- rhombohedral Ga4BP4Sb (space group R3m), at a pressure of 9 GPa: r2SCAN volumetric strain -8.732 %
- trigonal GaAl2N3 (space group P3m1), at a pressure of 4.5 GPa: r2SCAN volumetric strain -2.059 %
- beta-GaSe (space group P63/mmc), at 2 GPa: r2SCAN+D3(BJ) volumetric strain -5.234 %
- hexagonal ZnTe (space group P6_3mc), at a pressure of 2 GPa: HSE06 volumetric strain -3.794 %
- rhombohedral Nb2Ni3Co (space group R-3m), at a pressure of 2.5 GPa: PBEsol volumetric strain -1.003 %
- trigonal InAl5AsSb5 (space group P3m1), at a pressure of 6 GPa: HSE06 volumetric strain -8.403 %
- tetragonal RbTl2NbSe4 (space group I-42m), at a pressure of 1 GPa: HSE06 volumetric strain -5.211 %
- tetragonal Sc2CoAg (space group P4/mmm), at a pressure of 3 GPa: r2SCAN volumetric strain -3.040 %
- tetragonal Y2LuAlO (space group P4/mmm), at a pressure of 15 GPa: r2SCAN volumetric strain -12.07 %
- trigonal Ga2AlP2As (space group P-3m1), at a pressure of 3 GPa: PBEsol volumetric strain -2.920 %
- rhombohedral TiSnPtS6 (space group R3), at a pressure of 6 GPa: r2SCAN+D3(BJ) volumetric strain -11.58 %
- tetragonal Ba2CoAuN (space group P4/mmm), at a pressure of 3 GPa: r2SCAN volumetric strain -4.222 %
- CdHgS2 (space group P-4m2), at 4 GPa: HSE06 volumetric strain -5.711 %
- trigonal Hf2ZrS3Se3 (space group P3m1), at a pressure of 2 GPa: HSE06+D3 volumetric strain -6.782 %
- tetragonal Be2CuAlTe4 (space group I-42m), at a pressure of 3 GPa: r2SCAN volumetric strain -4.577 %
- trigonal In2Ga2PAs3 (space group P3m1), at a pressure of 2 GPa: HSE06 volumetric strain -2.828 %
- rhombohedral ZnSiN2 (space group R3m), at a pressure of 2.5 GPa: r2SCAN volumetric strain -1.297 %
- rhombohedral In2PSb (space group R3m), at a pressure of 3 GPa: r2SCAN volumetric strain -4.964 %
- hexagonal LiO (space group P-6m2), at a pressure of 4 GPa: r2SCAN volumetric strain -4.101 %
- trigonal Mg2CdO3 (space group P-3m1), at a pressure of 2 GPa: r2SCAN volumetric strain -1.209 %
- hexagonal ScSb (space group P6_3/mmc), at a pressure of 2 GPa: r2SCAN volumetric strain -2.694 %
- tetragonal Cs3RbS2 (space group P-4m2), at a pressure of 0.5 GPa: r2SCAN volumetric strain -2.927 %
- BaZrN2 (space group P4/nmm), at 12 GPa: r2SCAN volumetric strain -8.889 %
- tetragonal GaPSe4 (space group P-42c), at a pressure of 0.5 GPa: HSE06+D3 volumetric strain -3.813 %
- rhombohedral ScCd3AlO6 (space group R3m), at a pressure of 4 GPa: HSE06 volumetric strain -2.709 %
- 3R-WS2, at a pressure of 6 GPa: rev-vdW-DF2 volumetric strain -8.543 %
- tetragonal Mg5ZnO6 (space group P-4m2), at a pressure of 6 GPa: r2SCAN volumetric strain -4.944 %
- trigonal LiInTe2 (space group P-3m1), at a pressure of 2 GPa: HSE06 volumetric strain -5.048 %
- trigonal CoAuIn3 (space group P3m1), at a pressure of 3 GPa: r2SCAN volumetric strain -2.689 %
- BiAlO3 (space group P4mm), at 20 GPa: HSE06 volumetric strain -15.96 %
- Sc2Co3Ga (space group R-3m), at 5 GPa: r2SCAN volumetric strain -3.005 %
- tetragonal LaOBr (space group P4/nmm), at a pressure of 1 GPa: r2SCAN volumetric strain -2.647 %